Ti2Ta2Zn (Fmmm), (001) surface, 11.0 Å film by PBEsol => surface energy 2.4 J/m2
(100)-oriented La2ScTe2S2 surface (I4/mmm, #139), 9.5 Å thick film by PBEsol => surface energy 0.5 J/m2
(100)-oriented RbMgSb surface (P4/nmm, #129), 21.8 Å thick film by HSE06 => surface energy 0.4 J/m2
(010)-oriented Y6SiTe3S2 surface (C2/m, #12), 12.2 Å thick film by HSE06 (remark: doubtful: it includes the strain energy of another functional's geometry) => surface energy 0.8 J/m2
(100)-oriented TiCo3 surface (I4/mmm, #139), 7.1 Å thick film by SevenNet-0 (machine-learned potential) => surface energy 2.1 J/m2
(10-10)-oriented Ca3Pd2In3Ge surface (P-62m, #189), 13.1 Å thick film by r2SCAN+D3(BJ)-ATM => surface energy 1.0 J/m2
(11-20)-oriented Np2NSb surface (R-3m, #166), 5.0 Å thick film by LDA (remark: doubtful: it includes the strain energy of another functional's geometry) => surface energy 1.5 J/m2
In2BiTe (Cmcm), (110) surface, 9.1 Å film by LDA (remark: doubtful: it includes the strain energy of another functional's geometry) => surface energy 0.4 J/m2
Nb3Al2C (P4132), (001) surface, 8.8 Å film by LDA (remark: doubtful: it includes the strain energy of another functional's geometry) => surface energy 2.9 J/m2
(010)-oriented MgSnO2 surface (Ama2, #40), 9.3 Å thick film by HSE06 => surface energy 0.8 J/m2
(10-10)-oriented Ca2Au6Sb surface (P-3m1, #164), 16.5 Å thick film by HSE06 (remark: doubtful: it includes the strain energy of another functional's geometry) => surface energy 0.8 J/m2
(10-11)-oriented Au4Zn surface (R-3m, #166), 10.0 Å thick film by HSE12s (remark: doubtful: it includes the strain energy of another functional's geometry) => surface energy 0.9 J/m2
(11-20)-oriented Sr3Ni3Ga4 surface (R3m, #160), 5.1 Å thick film by PET-OMat-S (machine-learned potential) => surface energy 0.8 J/m2
(100)-oriented Fe5Ir surface (Cmmm, #65), 4.0 Å thick film by PBEsol => surface energy 2.7 J/m2
(100)-oriented Ba2Cu4Zn5 surface (C2/m, #12), 15.3 Å thick film by HSE06 (remark: doubtful: it includes the strain energy of another functional's geometry) => surface energy 0.9 J/m2
Ti8In (I4/mmm), (001) surface, 5.9 Å film by PET-MAD-S 1.6 (machine-learned potential) => surface energy 1.9 J/m2
PtPd (P-6m2), (11-20) surface, 6.8 Å film by PET-OMAD-S (machine-learned potential) => surface energy 1.9 J/m2
(11-20)-oriented NaBeSb surface (P6_3/mmc, #194), 6.2 Å thick film by HSE06 => surface energy 0.8 J/m2
Ca2CdSb2 (Pnma), (100) surface, 10.7 Å film by AM05 (remark: doubtful: it includes the strain energy of another functional's geometry) => surface energy 0.5 J/m2
(010)-oriented HfRuSi surface (Pnma, #62), 4.0 Å thick film by PBEsol => surface energy 2.6 J/m2
(010)-oriented PbSnSSe surface (Cm, #8), 4.2 Å thick film by r2SCAN => surface energy 0.2 J/m2
(001)-oriented TaNi surface (P4/nmm, #129), 17.3 Å thick film by TM (remark: doubtful: it includes the strain energy of another functional's geometry) => surface energy 3.8 J/m2
(100)-oriented Mg2Zn2Al surface (P4/mbm, #127), 16.5 Å thick film by HSEsol (remark: doubtful: it includes the strain energy of another functional's geometry) => surface energy 1.1 J/m2
SrPdP (I41md), (100) surface, 10.5 Å film by r2SCAN+SOC (remark: doubtful: it includes the strain energy of another functional's geometry) => surface energy 1.1 J/m2
Sc4Ir3 (R-3m), (0001) surface, 21.9 Å film by HSE12s (remark: doubtful: it includes the strain energy of another functional's geometry) => surface energy 1.1 J/m2
BaPdS2 (Cmcm), (110) surface, 17.0 Å film by HSEsol (remark: doubtful: it includes the strain energy of another functional's geometry) => surface energy 0.4 J/m2
(100)-oriented RbSr2TaO5 surface (Immm, #71), 8.0 Å thick film by SevenNet-0 (machine-learned potential) => surface energy 0.7 J/m2
(010)-oriented ZrTiN2 surface (C2/m, #12), 6.2 Å thick film by r2SCAN => surface energy 2.8 J/m2
tetragonal GeP (I4mm), (110) surface, 7.5 Å film by r2SCAN => surface energy 0.6 J/m2
(10-10)-oriented Hf6Si2P surface (P-62m, #189), 18.6 Å thick film by r2SCAN+SOC (remark: doubtful: it includes the strain energy of another functional's geometry) => surface energy 2.3 J/m2
(100)-oriented Mn3Fe surface (I4/mmm, #139), 3.5 Å thick film by r2SCAN (remark: doubtful: it includes the strain energy of another functional's geometry) => surface energy 1.8 J/m2
(110)-oriented RuWO5 surface (Pmma, #51), 6.7 Å thick film by PET-OMAD-S (machine-learned potential) => surface energy 1.7 J/m2